Computed values

1. ε-Cu3Sn in Pmmn, averaged over orientations, single crystal with fully diffuse surfaces, with the a axis shorter than b: PBEsol + a Boltzmann size-effect model (remark: not checked against measurements; its bulk resistivity comes from a calculation that missed its lab check) thin-film resistivity at 295 K (5 nm thick) 14.7 μΩ cm, thin-film resistivity at 295 K (10 nm thick) 10.5 μΩ cm, thin-film resistivity at 295 K (20 nm thick) 8.23 μΩ cm, thin-film resistivity at 295 K (50 nm thick) 6.79 μΩ cm
2. bare tungsten(110), bis(tert-butylimido)bis(dimethylamido)molybdenum adsorbed on a full inhibitor layer of acetylacetone (enol) (bound by Hacac → C5H7O2* + ½ H2; 2.7 per nm²), less one molecule per cell,, slab cell with a surface area of 1.48 nm²: r²SCAN+rVV10 (remark: the inhibitors move aside, over an unknown barrier) shortest distance from the molecule's Mo to the surface's W 2.99 Å, shortest distance from the molecule's N to the surface's W 1.98 Å, height of the precursor's Mo above the undisturbed layer's top heavy atom -0.3 Å, net Bader charge of the adsorbed molecule -0.56 e
3. transition state of the gas-phase protolysis Ru(C2H5)Cp(CO)2 + CH3OH → Ru(CH3O)Cp(CO)2 + C2H6, singlet pathway: ωB97X-D3(BJ) H-C distance (forming bond) 1.30 Å, H-C Mayer bond order (forming bond) 0.53
4. clean GaN(11-20) slab, reaction SiH2Cl2(g) → SiH2Cl* + Cl* (dissociative adsorption; SiH2Cl goes to the N atom and Cl to the Ga atom) at two bonded surface atoms (bare Ga and bare N), lateral cell size 1.14 nm²: r²SCAN+rVV10 (remark: this method missed its lab check on barriers; no saddle was found; the barrier from the intact adsorbed state is unknown) activation barrier (from the start of the path) 0.00 eV
5. AlMe2Cl adsorbed on graphite(0001), adsorbed without dissociation, 0.77/nm²: rev-vdW-DF2//r²SCAN+rVV10 (remark: not checked against measurements; counts from the monomer, though the vapour can be largely dimers) adsorption energy (negative if bound) -0.52 eV
6. two-atom system of uncharged V and Ge in free space, unrestricted formalism, lowest electronic state obtained: scalar-relativistic PBE0 (remark: unlike r2SCAN's) net number of unpaired spins (2.2 Å apart) 5
7. (Zn, V)-codoped w-AlN with Zn on 8.33% and V on 4.17% of cation sites, 0 GPa, Al42Zn4V2N48 quasirandom supercell, single configuration, one polar domain: r2SCAN meta-GGA (remark: not checked against measurements) piezoelectric constant e33 1.36 C/m², piezoelectric constant e31 -0.53 C/m², piezoelectric constant e15 -0.27 C/m², piezoelectric constant e31,f of a clamped film -0.94 C/m²
8. orthorhombic GeAsSe in No. 52, C interstitial: G0W0 from r²SCAN + r²SCAN+rVV10 relaxation energies (remark: a lower state may be missing; a charge may not be stable; not converged with the cell's size; not checked against measurements) transition level above valence band (0/-1) 1.89 eV